Task: estimate the r2SCAN result for Bi₇Si (#221) (remark: doubtful: the cell and its end members may not have kept one structure).
Answer: energy of mixing from Si and Bi in the Pm-3m structure 133.0 meV/atom